First-principles data

| formula | space group | system | method | remark | result |
|---|---|---|---|---|---|
| Ir3Ru | Cmmm, No. 65 | - | HSEsol+SOC | - | N(E) within ~0.2 eV of E_F 0.693 states/eV per atom; mean Fermi velocity ⟨v_F⟩ 7.677 10⁵ m/s |
| AuPtY2 | P4/mmm, No. 123 | - | hybrid DFT (HSE06) | doubtful | N(E) within ~0.2 eV of E_F 0.471 states/eV per atom; mean Fermi velocity ⟨v_F⟩ 7.913 10⁵ m/s |
| Rh3Ti | Pm-3m, No. 221 | +1.5% uniaxial strain along [001] | optB88-vdW | - | N(E) within ~0.2 eV of E_F 0.960 states/eV per atom; mean Fermi velocity ⟨v_F⟩ 3.955 10⁵ m/s; energy relative to the unstrained structure 2.298 meV atom⁻¹; uniaxial tensile stress (negative in compression) 3.638 GPa |
| Ga3InP2Sb2 | P3m1, No. 156 | +3% biaxial strain in the (0001) plane | optB88-vdW | - | N(E) within ~0.2 eV of E_F 0.056 states/eV per atom |
| Cu2InMg | Fm-3m, No. 225 | - | MS2 | - | N(E) within ~0.2 eV of E_F 0.209 states/eV per atom; mean Fermi velocity ⟨v_F⟩ 12.73 10⁵ m/s |
| Hf3S2SeTe3 | R3 | -3% biaxial strain in the (0001) plane, other dimensions held | optB88-vdW | - | N(E) within ~0.2 eV of E_F 0.266 states/eV per atom |
| CdHf3N4 | Pm-3m, No. 221 | - | DFT (r2SCAN) | - | N(E) within ~0.2 eV of E_F 0.157 states/eV per atom |
| As2GaIn2Sb | P3m1, No. 156 | -1.6% uniaxial strain along [0001] | r2SCAN+SOC | - | N(E) within ~0.2 eV of E_F 0.031 states/eV per atom; energy relative to the unstrained structure 2.221 meV atom⁻¹; uniaxial tensile stress (negative in compression) -1.542 GPa |
| titanium monosilicide | P4/mmm, No. 123 | - | PBEsol+SOC | - | N(E) within ~0.2 eV of E_F 0.506 states/eV per atom; mean Fermi velocity ⟨v_F⟩ 4.916 10⁵ m/s |
| Ag2Pt | Cmcm, No. 63 | - | hybrid DFT (HSE06) | - | N(E) within ~0.2 eV of E_F 0.204 states/eV per atom |
| LaRh2Cu4 | I4/mmm | - | hybrid DFT (HSE06) | - | N(E) within ~0.2 eV of E_F 0.664 states/eV per atom |
| A15 AuTa3 | Pm-3n, No. 223 | -1% biaxial strain in the (001) plane | hybrid DFT (HSE06) | - | N(E) within ~0.2 eV of E_F 1.087 states/eV per atom; energy relative to the unstrained structure 5.080 meV atom⁻¹; average in-plane normal stress (+ tensile, − compressive) -4.764 GPa |